Computed values

| Formula | Space group | Case | Theory | Remark | Result | experiment |
|---|---|---|---|---|---|---|
| Au1 Co2 Si2 | P4/mbm | - | r²SCAN | - | enthalpy of formation -0.19 eV per atom | - |
| CoPdNi2 | P4/mmm | - | HSE | doubtful: it relaxed to a cell whose proportions differ from the given one's by over 8% | mean density of states in a window of roughly ±0.2 eV centred on E_F 0.217 states/eV per atom; spin polarization ratio near the Fermi energy -17.36 %; G_Hill 56.71 GPa; Hill Young's modulus E_H 150.8 GPa; c11 209.4 GPa; c12 176.6 GPa | - |
| Au2 Br6 Ru1 | R-3 | - | r²SCAN | - | largest on-site spin moment 0.692 Bohr magnetons | - |
| S2 Zr1 | C2/m | - | DD-r2SCANH | - | calculated E_gap 1.88 eV | S2 Zr1 (phase not stated): band gap = 1.68 eV (indirect) |
| Au1 Pt1 Zr2 | P4/mmm | - | HSE | - | calculated E_gap 0.00 eV | - |
| B2 Ge1 Mg1 N4 | I-42m | - | GGA-PBEsol | without LO-TO splitting | maximum zone-center phonon frequency (no LO-TO splitting) 922 1/cm | - |
| Ba1 O18 Pb2 V6 | C2 | shear strain of +3% between the [001] and [010] directions | HSE | - | minimum optical phonon frequency ω_min at the Γ point (imaginary modes negative) 23.11 1/cm | - |
| Ti4InC2As | P-6m2 | - | HSE | - | mean density of states in a window of roughly ±0.2 eV centred on E_F 0.386 states/eV per atom | - |
| Li7TaO6 | R3 | -2.25% biaxial strain in the (11-20) plane, other dimensions held | r2SCAN+SOC | - | calculated lowest direct bandgap 5.251 eV | - |
| Al2Se5 | I4/m | +1% uniaxial strain along [100] | r²SCAN | - | E(ε) − E(0) 0.378 meV/atom; uniaxial stress (tension positive) 0.473 GPa | - |
| Au1 Cs2 Cu1 O4 | Amm2 | - | r²SCAN | - | harmonic mean of the directional hole effective masses 2.078 m₀ | - |
| S3 Se1 V1 W1 | P3m1 | - | HSE06+D3(BJ) | - | V/N 17.1 Å³ per atom | - |
| ScAuPb | F-43m | - | HSE | - | calculated lowest direct bandgap 0.537 eV | - |
| Co1 Ge1 Ti1 | P-62m | ε = -3.6% along [11-20], all other strain components zero | PET-OMat-S (machine-learned potential) | without LO-TO splitting | maximum zone-center phonon frequency (no LO-TO splitting) 328 1/cm | - |
| Nb1 Pd2 Zn1 | I4/mmm | - | MACE-MPA-0 (machine-learned potential) | - | c44 77.01 GPa; max. Γ phonon freq. (computed cell) 219.7 1/cm; Poisson's ratio (Hill) 0.350 | - |
| Ni2Ge | P63/mmc | +1% biaxial strain in the (11-20) plane | r2SCAN+rVV10 | - | V/N 11.5 Å³ per atom | - |